DFT results

HISS run on NbMoW10 [P-1] finished: calculated energy band gap = 0.0 eV
GGA-PBEsol run on C6SiSn5 [No. 8] finished: electronic DOS in a window of about ±0.4 eV centered on the Fermi energy = 0.146 states/eV per atom, frequency of the highest optical mode at Γ in the computed cell = 1009 cm^-1, mixing enthalpy with respect to Imm2 SiC and Imm2 SnC = 69.76 meV/atom
GGA-PBEsol run on LaMo2N6Y [No. 6], uniaxial strain ε = +2.4% along [001] finished: volume = 16 Å³/atom
GGA-PBEsol run on B3N2As [I-4m2], at 2.5 GPa finished: lowest zone-center optical phonon frequency (negative if imaginary) = 254.7 cm^-1, direction-averaged lattice contribution to the thermal conductivity at 300 K = 124.5 W/m·K, 300 K lattice thermal conductivity (LTC) transverse to the c axis = 150.4 W/m·K, average lattice thermal conductivity of the isotopically pure crystal at 300 K = 129.8 W/m·K
r²SCAN run on Co4Cu5 [I4/mmm], on the lattice of Co4Pt5 finished: net spin moment = 0.9 Bohr magnetons per atom
r²SCAN run on TiZnZr [No. 107] finished: lowest zone-center optical phonon frequency (negative if imaginary) = 161.5 cm^-1
r²SCAN+D3(BJ) run on Rb2K2SrCa3Sb4 [Fmm2] (remark: doubtful: it includes the strain energy of another functional's geometry) finished: mixing enthalpy with respect to P4mm RbKCa2Sb2 and P4mm RbKSr2Sb2 = 4.913 meV/atom
HSE06 run on K3SSc3Se2Te3 [No. 8], uniaxial [100] strain of +1.6%, laterally clamped finished: calculated minimum direct energy gap = 2.325 eV
PET-OMat-S (machine-learned potential) run on Ag2GePbSr [No. 44] finished: E_f = -0.2 eV atom⁻¹
GGA-PBEsol run on Hf2N2Te [No. 71] finished: ρ = 9.008 g/cm^3, mean nearest-neighbour distance = 2.293 Å, lattice parameter a = 3.681 Å, b = 4.101 Å, c lattice constant = 12.52 Å, average distance from the Te site to its 4 nearest neighbors = 2.948 Å
rVV10 run on ClPo [No. 12], (001) in-plane biaxial strain of +0.75% (remark: without LO-TO splitting) finished: highest optical phonon frequency at Γ = 211 cm^-1
rVV10 run on Mg2PbSiP4 [I-4] finished: calculated minimum direct energy gap = 1.250 eV
PET-OMat-S (machine-learned potential) run on Mn2P [No. 140] (remark: without LO-TO splitting) finished: highest optical phonon frequency at Γ = 493 cm^-1
GGA-PBEsol run on Be2Mg2STe3 [P-4m2] finished: elastic constant C33 = 83.42 GPa, elastic constant C44 = 14.43 GPa, Poisson's ratio (Voigt–Reuss–Hill average) = 0.345, v_L (polycrystal) = 4.311 km s⁻¹, aggregate shear-wave velocity V_S = 2.095 km s⁻¹, Debye temperature derived from elastic moduli = 240.3 K
r²SCAN run on Ga2MgSe3Te [No. 1], uniaxial [010] strain of +1.5%, laterally clamped (remark: without LO-TO splitting) finished: highest optical phonon frequency at Γ = 271 cm^-1
GGA-PBEsol run on Cu2PtZr [No. 63] finished: electronic DOS in a window of about ±0.2 eV centered on the Fermi energy = 0.544 states/eV per atom, polycrystalline shear modulus in the Voigt-Reuss-Hill approximation = 34.12 GPa, Hill Young's modulus E_H = 95.46 GPa, Poisson's ratio (Voigt–Reuss–Hill average) = 0.399, v_L (polycrystal) = 4.226 km s⁻¹, aggregate shear-wave velocity V_S = 1.734 km s⁻¹
WC run on InMo3 [No. 223] finished: E_f = 0.2 eV atom⁻¹
SevenNet-0 (machine-learned potential) run on Al4BInP6 [No. 156] finished: E_f = -0.4 eV atom⁻¹
r²SCAN run on In2Al5P3As4 [R3m], on the lattice of In2Ga5P3As4 finished: calculated energy band gap = 1.6 eV
PET-OMAD-S (machine-learned potential) run on ordered Cd0.75Mg0.25Se0.25Te0.75 [No. 25] finished: volume = 32 Å³/atom
r²SCAN+rVV10 run on ordered LiSnBr0.5Cl2.5 [No. 1] finished: calculated minimum direct energy gap = 3.762 eV
GGA-PBEsol run on IrLa4Ru [No. 65] finished: electronic DOS in a window of about ±0.2 eV centered on the Fermi energy = 0.676 states/eV per atom, Drude ħω_p (rms average over x, y and z) = 2.679 eV, ρ_0λ averaged over transport directions = 25.27 10⁻¹⁶ Ω m²
WC run on stannite Ag2S4SnZn (remark: without LO-TO splitting) finished: highest optical phonon frequency at Γ = 332 cm^-1
GGA-PBEsol run on ordered Ti2Mo0.5W0.5Al3 [No. 12] (remark: without LO-TO splitting) finished: highest optical phonon frequency at Γ = 366 cm^-1